Calculated properties

An added Si atom (bonded to 9 Ru at 2.48 to 2.82 Å; in the electrode's outer plane) at Si on Ru's site (in the electrode's outer plane) in a stack of amorphous SiO2 between Ru(0001) electrodes with 1.1 more O per nm² was studied in LAK ΔSCF on r2SCAN geometries (remark: atoms' shifts narrowly missed their lab check; one small model of the interface; the oxide's binding energies are probably too high), where its Si 2p BE (vs. EF, calibrated to one measured line) equals 99.62 eV.
A C atom (in a molecule with no bond to the surface; bonded to 2 H and 2 C) of intact adsorbed Si(nPr)(OMe)3 on β-Si3N4(0001) with 6.0 NH2 and 6.0 NH per nm² (coverage 0.67 per nm²) was studied in PBEsol ΔSCF on r2SCAN+rVV10 geometries (remark: its lab check passed, but had no case like this), where its C 1s core ionization energy (relative to the vacuum level of the surface with no adsorbate, calibrated using one experimental peak) equals 289.79 eV.
a Ge dangling bond (backed by three Ge) near the interface of GeO2 on Ge(001) (0.9 Å into the Ge from interface 1, total charge 0, reaction: Ge• + HCl → Ge-Cl + H) was studied in r²SCAN (remark: one path at one site in one model; an end point may not be fully relaxed; may include a change elsewhere in the stack; not checked against measurements), where its energy barrier from the initial state to the transition state equals 1.48 eV, its activation energy of the reverse reaction equals 0.25 eV and its energy of reaction (final minus initial state) equals 1.23 eV.
the reaction Al(N(CH3)2)2(hfac)* → Al(N(CH3)2)2* + hfac* on Al/Cu-terminated η2-CuAl(001) (axes b < c < a) (hfac: hexafluoroacetylacetonate) was studied in r2SCAN+rVV10//rev-vdW-DF2 (remark: the same calculation in rev-vdW-DF2 missed its lab check; the barrier may be too low, as DFT didn't follow the whole path), where its activation barrier relative to the adsorbed reactant equals 0.99 eV and its apparent activation barrier, referenced to the gas-phase reactant equals -3.15 eV.
An As dopant on a N site complexed with a F interstitial defect in hexagonal GaN (charge 0, spin 1/2, about Cs symmetry, nucleus: Ga with 3 N at 1.90 to 1.92 Å and 1 As at 2.31 Å, 2.31 Å from the atom with the most spin) was studied in PBEsol on HSE06 geometries (remark: this charge is never the stable one), where its ⁶⁹Ga quadrupole coupling constant equals 35.7 MHz and its Voronoi spin population of the atom equals 0.114 electrons.
Within LAK on r2SCAN geometries, an In atom (neighbours O at 2.07, 2.11, 2.12, 2.16 and 2.18 Å; nearest metal Zn at 3.00 Å; 5.28 Å from the defect) at an O vacancy holding one H (charge 0; as H on metal; the missing O was bonded to 2 Ga and 1 Zn; nearest metals Ga at 1.7 Å, Zn at 1.9 Å, Ga at 2.3 Å, Zn at 3.0 Å and In at 3.4 Å) in amorphous 2:1:2 indium-gallium-zinc oxide (remark: not checked against measurements; a learned potential made the glass; it may ionize in a larger cell; the isotropic part lacks core polarization; this form is never the stable one in HSE06) is found to have an isotropic part of the ¹¹⁵In hyperfine tensor of 188 MHz, a principal hyperfine parameter Aii of ¹¹⁵In (smallest in magnitude) of 184 MHz, a principal value of A(¹¹⁵In) with the second-largest magnitude of 184 MHz and a ¹¹⁵In hyperfine interaction along the principal axis of strongest coupling of 196 MHz.
Site-exchange disorder in TiSi (space group Pnma, no. 62) (long-range order parameter 0.75, where 1 is ordered and 0 random, begun with parallel moments) was studied in PBEsol (remark: the lattice partly rebuilt itself on relaxing; a cell changed shape, which a film might not allow; relaxed without spin), where its approx. Ti share of PDOS(EF) equals 93 % and its approx. Si share of PDOS(EF) equals 7 %.
A Sc dopant on a Zn site in sphalerite ZnTe (net spin 0 μB at charge +1 and 1 μB at charge 0) was studied in HISS, where its configuration-coordinate difference ΔQ between the q = +1 and q = 0 equilibrium geometries equals 2.37 amu^½ Å and its largest atom displacement on changing charge state, +1/0 equals 0.07 angstrom.
Within RPBE//rev-vdW-DF2, CF4* on Rh(100) (remark: the same calculation in rev-vdW-DF2 missed its lab check) is found to have an adsorption energy ΔE_ads (exothermic negative) of 0.08 eV and an E_form (ref. HF(g), CH4(g), H2(g)) of 3.05 eV.
Within BEEF-vdW on rescaled rev-vdW-DF2 geometries, Al-terminated RuAl(100) with subsurface interstitial O (the most weakly bound atom of an adsorbed layer of 9.8 O atoms/nm² (7 per cell), with the others left on the surface, most stable site 2.15 to 4.3 Å deep) (remark: the same calculation in rev-vdW-DF2 missed its lab check on pure metals; the layer reconstructs the surface, and other reconstructions may be lower) is found to have an energy relative to adsorbed O of 2.74 eV.
Within LAK with a full core hole on r2SCAN geometries, an O atom (neighbours Ga at 1.85 Å (which has 5 O), Zn at 1.85 Å (4 O), In at 2.11 Å (5 O)) in reduced-density amorphous InGaZnO4 (ρ = 5.24 g cm⁻³) (defect-free, quenched sample 7, 1 eV broadening, energy scale calibrated to ZnO's measured peak) (remark: such values missed their lab check; a learned potential made the glass) is found to have an O K-edge absorption onset at a cross section of 0.25 Mb of 532.38 eV, a normalized first moment of the O K-edge XAS spectrum over 528–548 eV of 538.25 eV, a position of the 1st of 2 absorption peaks at the O K edge of 535.8 eV and an absorption peak position E_peak at the O K edge (peak 2 of 2) of 544.6 eV.
Within ωB97M-V/SMD//B3LYP-D4, the aqueous cleavage of the Si-N bond of Si(SiH3)2(NH2)-NHSiH3 (a cluster model of silicon-rich nitride) by water (helped by H3PO4) (3 further explicit waters, etchant at 1 mol/L, associative path) (remark: this method missed its lab check; the change with temperature is unreliable; probably overstates the barrier, as another protonated group would leave first; ωB97M-V's Si-N barriers are far below those from measured etch rates) is found to have a free energy of activation ΔG_act (80 °C, max. rise from reactants or any prior minimum) of 38.1 kJ mol⁻¹, a base-10 logarithm of the per-bond Eyring rate in s⁻¹ at 80 °C and an etchant concentration of 1 mol L⁻¹ of 7.2, a free energy of activation ΔG_act (160 °C, max. rise from reactants or any prior minimum) of 43.9 kJ mol⁻¹ and a base-10 logarithm of the per-bond Eyring rate in s⁻¹ at 160 °C and an etchant concentration of 1 mol L⁻¹ of 7.7.